Simulation summary

| compound | space group | case | method | result |
|---|---|---|---|---|
| ordered MgSn0.5Si0.5N2 | I-4 | - | GGA-PBEsol | lowest optical-branch frequency at the BZ center (negative for an imaginary mode) 225.7 1/cm |
| (10-10) wurtzite AlP surface | - | film thickness 13.5 Å | GGA-PBE | surface energy γ 0.79 J/m^2 |